amorphous Sn–In–O (21.4 at.% Sn, 14.3 at.% In and 64.3 at.% O) by r²SCAN+rVV10 (remark: a learned potential made the glass; this method failed its lab check; its conductivities tend to be low) → Allen-Feldman thermal conductivity at 100 K 0.431 W/mK, Allen-Feldman thermal conductivity at 150 K 0.571 W/mK, Allen-Feldman thermal conductivity at 200 K 0.669 W/mK, Allen-Feldman thermal conductivity at 250 K 0.738 W/mK, Allen-Feldman thermal conductivity at 400 K 0.846 W/mK, Allen-Feldman thermal conductivity at 500 K 0.879 W/mK
amorphous In–Si–O (36.2 at.% In, 3.1 at.% Si and 60.6 at.% O) by r²SCAN+rVV10 (remark: a learned potential made the glass; this method failed its lab check; its conductivities tend to be low) → Allen-Feldman thermal conductivity at 600 K 0.823 W/mK
amorphous Ta–Ti–Ge–Nb–O (15.8 at.% Ta, 6.4 at.% Ti, 6.1 at.% Ge, 2.1 at.% Nb and 69.7 at.% O) by r²SCAN+rVV10 (remark: a learned potential made the glass; this method failed its lab check; its conductivities tend to be low) → Allen-Feldman thermal conductivity at 100 K 0.351 W/mK, Allen-Feldman thermal conductivity at 150 K 0.472 W/mK, Allen-Feldman thermal conductivity at 200 K 0.560 W/mK, Allen-Feldman thermal conductivity at 250 K 0.624 W/mK, Allen-Feldman thermal conductivity at 400 K 0.738 W/mK, Allen-Feldman thermal conductivity at 500 K 0.777 W/mK
amorphous Sn–In–O (21.1 at.% Sn, 14.7 at.% In and 64.2 at.% O) by r²SCAN+rVV10 (remark: a learned potential made the glass; this method failed its lab check; its conductivities tend to be low) → Allen-Feldman thermal conductivity at 100 K 0.433 W/mK, Allen-Feldman thermal conductivity at 150 K 0.572 W/mK, Allen-Feldman thermal conductivity at 200 K 0.670 W/mK, Allen-Feldman thermal conductivity at 250 K 0.738 W/mK, Allen-Feldman thermal conductivity at 400 K 0.845 W/mK, Allen-Feldman thermal conductivity at 500 K 0.876 W/mK
amorphous Sn40Zn29Al18Ga13 oxide by r²SCAN+rVV10 (remark: a learned potential made the glass; this method failed its lab check; its conductivities tend to be low) → Allen-Feldman thermal conductivity at 100 K 0.434 W/mK, Allen-Feldman thermal conductivity at 150 K 0.583 W/mK, Allen-Feldman thermal conductivity at 200 K 0.687 W/mK, Allen-Feldman thermal conductivity at 250 K 0.761 W/mK, Allen-Feldman thermal conductivity at 400 K 0.878 W/mK, Allen-Feldman thermal conductivity at 500 K 0.913 W/mK
amorphous Si–Ca–O–N (29.5 at.% Si, 13.2 at.% Ca, 27.5 at.% O and 29.8 at.% N) by r²SCAN+rVV10 (remark: a learned potential made the glass; this method failed its lab check; its conductivities tend to be low) → Allen-Feldman thermal conductivity at 100 K 0.430 W/mK, Allen-Feldman thermal conductivity at 150 K 0.624 W/mK, Allen-Feldman thermal conductivity at 200 K 0.761 W/mK, Allen-Feldman thermal conductivity at 250 K 0.859 W/mK, Allen-Feldman thermal conductivity at 400 K 1.03 W/mK, Allen-Feldman thermal conductivity at 500 K 1.09 W/mK
amorphous Sn65Zn35 oxide by r²SCAN+rVV10 (remark: a learned potential made the glass; this method failed its lab check; its conductivities tend to be low) → Allen-Feldman thermal conductivity at 100 K 0.447 W/mK, Allen-Feldman thermal conductivity at 150 K 0.594 W/mK, Allen-Feldman thermal conductivity at 200 K 0.696 W/mK, Allen-Feldman thermal conductivity at 250 K 0.767 W/mK, Allen-Feldman thermal conductivity at 400 K 0.879 W/mK, Allen-Feldman thermal conductivity at 500 K 0.913 W/mK
amorphous SbTe (atomic ratio Sb:Te = 35:65) by r²SCAN+rVV10 (remark: a learned potential made the glass; this method failed its lab check; its conductivities tend to be low) → Allen-Feldman thermal conductivity at 100 K 0.153 W/mK, Allen-Feldman thermal conductivity at 150 K 0.159 W/mK, Allen-Feldman thermal conductivity at 200 K 0.162 W/mK, Allen-Feldman thermal conductivity at 250 K 0.163 W/mK, Allen-Feldman thermal conductivity at 400 K 0.164 W/mK, Allen-Feldman thermal conductivity at 500 K 0.165 W/mK
amorphous Ta–Ba–O (22.3 at.% Ta, 11 at.% Ba and 66.7 at.% O) by r²SCAN+rVV10 (remark: a learned potential made the glass; this method failed its lab check; its conductivities tend to be low) → Allen-Feldman thermal conductivity at 100 K 0.293 W/mK, Allen-Feldman thermal conductivity at 150 K 0.370 W/mK, Allen-Feldman thermal conductivity at 200 K 0.426 W/mK, Allen-Feldman thermal conductivity at 250 K 0.468 W/mK, Allen-Feldman thermal conductivity at 400 K 0.539 W/mK, Allen-Feldman thermal conductivity at 500 K 0.562 W/mK
amorphous Hf–Ta–Y–Si–O (20.8 at.% Hf, 6.3 at.% Ta, 4 at.% Y, 2 at.% Si and 67.1 at.% O) by r²SCAN+rVV10 (remark: a learned potential made the glass; this method failed its lab check; its conductivities tend to be low) → Allen-Feldman thermal conductivity at 100 K 0.395 W/mK, Allen-Feldman thermal conductivity at 150 K 0.540 W/mK, Allen-Feldman thermal conductivity at 200 K 0.649 W/mK, Allen-Feldman thermal conductivity at 250 K 0.729 W/mK, Allen-Feldman thermal conductivity at 400 K 0.861 W/mK, Allen-Feldman thermal conductivity at 500 K 0.902 W/mK
amorphous Si52La29Zr19 oxynitride with 35% N by r²SCAN+rVV10 (remark: a learned potential made the glass; this method failed its lab check; its conductivities tend to be low) → Allen-Feldman thermal conductivity at 100 K 0.363 W/mK, Allen-Feldman thermal conductivity at 150 K 0.501 W/mK, Allen-Feldman thermal conductivity at 200 K 0.600 W/mK, Allen-Feldman thermal conductivity at 250 K 0.672 W/mK, Allen-Feldman thermal conductivity at 400 K 0.795 W/mK, Allen-Feldman thermal conductivity at 500 K 0.836 W/mK
amorphous Zn–In–Si–Mg–O (20.2 at.% Zn, 11.4 at.% In, 6.6 at.% Si, 5.7 at.% Mg and 56.1 at.% O) by r²SCAN+rVV10 (remark: a learned potential made the glass; this method failed its lab check; its conductivities tend to be low) → Allen-Feldman thermal conductivity at 100 K 0.428 W/mK, Allen-Feldman thermal conductivity at 150 K 0.559 W/mK, Allen-Feldman thermal conductivity at 200 K 0.646 W/mK, Allen-Feldman thermal conductivity at 250 K 0.705 W/mK, Allen-Feldman thermal conductivity at 400 K 0.795 W/mK, Allen-Feldman thermal conductivity at 500 K 0.823 W/mK
amorphous Si:H (68 at.% Si and 32 at.% H, ρ = 1.885 g/cm³) by r²SCAN+rVV10 (remark: a learned potential made the glass; the alloy has partly unmixed; this method failed its lab check; its conductivities tend to be low) → Allen-Feldman thermal conductivity at 100 K 0.298 W/mK, Allen-Feldman thermal conductivity at 150 K 0.378 W/mK, Allen-Feldman thermal conductivity at 200 K 0.425 W/mK, Allen-Feldman thermal conductivity at 250 K 0.455 W/mK, Allen-Feldman thermal conductivity at 400 K 0.496 W/mK, Allen-Feldman thermal conductivity at 500 K 0.507 W/mK
amorphous Al–Sc–O (36.8 at.% Al, 3.2 at.% Sc and 60 at.% O) by r²SCAN+rVV10 (remark: a learned potential made the glass; this method failed its lab check; its conductivities tend to be low) → Allen-Feldman thermal conductivity at 600 K 1.86 W/mK
amorphous Ge22S65Se13 by r²SCAN+rVV10 (remark: a learned potential made the glass; this method failed its lab check; its conductivities tend to be low) → Allen-Feldman thermal conductivity at 100 K 0.131 W/mK, Allen-Feldman thermal conductivity at 150 K 0.143 W/mK, Allen-Feldman thermal conductivity at 200 K 0.150 W/mK, Allen-Feldman thermal conductivity at 250 K 0.154 W/mK, Allen-Feldman thermal conductivity at 400 K 0.158 W/mK, Allen-Feldman thermal conductivity at 500 K 0.160 W/mK
amorphous Ga₃Se₇ by r²SCAN+rVV10 (remark: a learned potential made the glass; this method failed its lab check; its conductivities tend to be low) → Allen-Feldman thermal conductivity at 600 K 0.177 W/mK